Calculated properties

At the DFT (r2SCAN) level, CuAlTeSe [I212121] shows a hole-polaron mass m$_{pol}$ of 0.83 m_0.

According to r2SCAN+rVV10 and r2SCAN, La3YS6 [R-3] has a hole-polaron mass m$_{pol}$ of 2.9 m_0.

According to DFT (r2SCAN), Sm$_3$(BO$_3$)S$_3$ [P$\bar{1}$] has a hole-polaron mass m$_{pol}$ of 1.3 m_0.

According to DFT (r2SCAN), orthorhombic Sr2Si [Pnma] has a hole-polaron mass m$_{pol}$ of 0.50 m_0.

According to r2SCAN+rVV10 and r2SCAN, AgMg$_2$AlTe$_4$ [I$\bar{4}$2m] has a hole-polaron mass m$_{pol}$ of 0.87 m_0.

At the DFT (r2SCAN) level, Y$_2$ZrS$_5$ [Pnma] shows a hole-polaron mass m$_{pol}$ of 0.78 m_0.

According to DFT (r2SCAN), InGaN2 [Pmc21] has a hole-polaron mass m$_{pol}$ of 1.2 m_0.

According to r2SCAN+rVV10 and r2SCAN, CuIn5Se4S4 [P-42m] has a hole-polaron mass m$_{pol}$ of 2.6 m_0.

According to DFT (r2SCAN), low-cristobalite AlPO4 [C2221] has a hole-polaron mass m$_{pol}$ of 11 m_0.

At the r2SCAN+rVV10 and r2SCAN level, Cd$_4$SeS$_3$ [R3m] shows a hole-polaron mass m$_{pol}$ of 1.3 m_0.

At the r2SCAN+rVV10 and r2SCAN level, MgGa2Te4 [I-42m] shows a hole-polaron mass m$_{pol}$ of 0.58 m_0.

According to r2SCAN+rVV10 and r2SCAN, CuInTeS [Cc] has a hole-polaron mass m$_{pol}$ of 0.92 m_0.

At the r2SCAN+rVV10 and r2SCAN level, BiScSe3 [R3m] shows a hole-polaron mass m$_{pol}$ of 0.94 m_0.

At the r2SCAN+rVV10 and r2SCAN level, KLaSiSe$_4$ [P2$_1$] shows a hole-polaron mass m$_{pol}$ of 1.7 m_0.

At the r2SCAN+rVV10 and r2SCAN level, Sr$_4$BiAsO [I4mm] shows a hole-polaron mass m$_{pol}$ of 0.65 m_0.

At the r2SCAN+rVV10 and r2SCAN level, wurtzite cadmium sulphide shows a hole-polaron mass m$_{pol}$ of 1.5 m_0.